| compound | theory | remark | result |
|---|---|---|---|
| a single Co adatom on Cu(100) with Al in a quarter of its top layer | PBEsol | not checked against measurements; the added element's arrangement is assumed | lowest hopping diffusion barrier 0.790 eV; exchange diffusion barrier with a surface atom 0.793 eV |
| single Mo adatom on Mo(110) under 1.5% biaxial tensile strain | RPBE | not checked against measurements | lowest hopping diffusion barrier 0.564 eV |
| a single Cu adatom on one layer of pseudomorphic Cu on Ru(0001) | r2SCAN+rVV10 | not checked against measurements; the added element's arrangement is assumed | lowest hopping diffusion barrier 0.085 eV |
| single W adatom on W(110) under 3% biaxial tensile strain | r2SCAN+rVV10 | not checked against measurements | lowest hopping diffusion barrier 1.010 eV |
| single Cu adatom on the Ta(110) surface alloy with 25 at.% Ag in the outermost layer | RPBE | not checked against measurements; the added element's arrangement is assumed | lowest hopping diffusion barrier 0.599 eV; exchange diffusion barrier with a surface atom 0.639 eV |
| a single Mo adatom on bare TiN(111), ending in Ti | r2SCAN+rVV10 | this method missed its lab check on barriers; the program warned about an electronic state; the slab's magnetism may be an artefact | lowest hopping diffusion barrier 0.193 eV |
| Ni adatom on bare NiAl(110) | r2SCAN+rVV10 | this method missed its lab check on barriers | lowest hopping diffusion barrier 0.422 eV |
| single Rh adatom on Rh(111) under 1.5% biaxial tensile strain | r2SCAN+rVV10 | not checked against measurements; functionals disagree on its spin; the slab's magnetism may be an artefact | lowest hopping diffusion barrier 0.181 eV |
| a single Au adatom on Ti(0001) | r2SCAN+rVV10 | this method missed its lab check on barriers | lowest hopping diffusion barrier 0.097 eV |
| single Mo adatom on the Co(0001) surface alloy with 25 at.% Ge in the outermost layer | r2SCAN+rVV10 | not checked against measurements; functionals disagree on its spin; the added element's arrangement is assumed | lowest hopping diffusion barrier 0.334 eV; exchange diffusion barrier with a surface atom 0.504 eV |
| isolated Co atom on F–Si(111) with one F bonded to every outermost Si atom | r2SCAN+rVV10 | this method missed its lab check on barriers; the adatom is metastable, as it's lower once it enters or rearranges the surface; it may sink or react before it hops; it lies within the top layers, so is no ordinary adatom; may depend on the cell and k-mesh; an idealized termination | lowest hopping diffusion barrier 1.793 eV |
| iridium adatom on nickel (111) | RPBE | the same calculation in r2SCAN+rVV10 missed its lab check on barriers | lowest hopping diffusion barrier 0.055 eV |
| a single Ru adatom on monolayer 1T-HfS2 | rev-vdW-DF2 | the same calculation in r2SCAN+rVV10 missed its lab check on barriers | lowest hopping diffusion barrier 1.354 eV |
| ruthenium adatom on niobium (100) | RPBE | the same calculation in r2SCAN+rVV10 missed its lab check on barriers | lowest hopping diffusion barrier 1.486 eV; exchange diffusion barrier with a surface atom 1.756 eV |
| isolated Ir atom adsorbed on the clean α-Al2O3(0001) surface | HSE06//r2SCAN+rVV10 | the same calculation in r2SCAN+rVV10 missed its lab check on barriers; assumes that the spin changes freely along the path | lowest hopping diffusion barrier 0.367 eV |
| tungsten adatom on iridium (100) | RPBE | the same calculation in r2SCAN+rVV10 missed its lab check on barriers | lowest hopping diffusion barrier 1.580 eV; exchange diffusion barrier with a surface atom 0.847 eV |
| single Ru adatom on diamond(111), with one H on each top C atom | HSE06//r2SCAN+rVV10 | the same calculation in r2SCAN+rVV10 missed its lab check on barriers; it has partly or wholly broken a bond of the surface; assumes that the spin changes freely along the path | lowest hopping diffusion barrier 0.869 eV |
| isolated Ni atom adsorbed on the bare Ta termination of θ-TaN(0001) | r2SCAN+rVV10 | this method missed its lab check on barriers; the program warned about an electronic state; the slab's magnetism may be an artefact | lowest hopping diffusion barrier 0.274 eV |
| single In adatom on one-layer MoS2 | PBEsol | the same calculation in r2SCAN+rVV10 missed its lab check on barriers | lowest hopping diffusion barrier 0.083 eV |
| single oxygen adatom on the clean (001) face of tetragonal W2N isostructural with β-Mo2N | r2SCAN+rVV10 | this method missed its lab check on barriers; the slab's magnetism may be an artefact; the surface is metastable, as it has a lower form | lowest hopping diffusion barrier 0.605 eV; second-lowest directional hopping barrier for surface diffusion 0.719 eV |
| copper adatom on platinum (111) | PBEsol | the same calculation in r2SCAN+rVV10 missed its lab check on barriers | lowest hopping diffusion barrier 0.194 eV |
| a single Cl adatom on bare β-Mo2N(001) | RPBE | the same calculation in r2SCAN+rVV10 missed its lab check on barriers | lowest hopping diffusion barrier 0.078 eV; second-lowest directional hopping barrier for surface diffusion 0.139 eV |
| single Co adatom on monolayer h-BN | r2SCAN+rVV10 | this method missed its lab check on barriers | lowest hopping diffusion barrier 0.135 eV |